Within DFT-r2SCAN, the Zn2BeMgO4 (100) surface (I-42m) (6.6 Å thick film) is found to have a surface formation energy of 2.98 J/m^2.

Within SCAN+rVV10, a neutral selenium-on-indium antisite (Se(In)) in a sheet of InSbSSe2 (supercell size: 35 atoms) is found to have a net spin magnetization integrated over the cell of 1 μ_B and a largest atomic spin magnetic moment of 0.154 μ_B.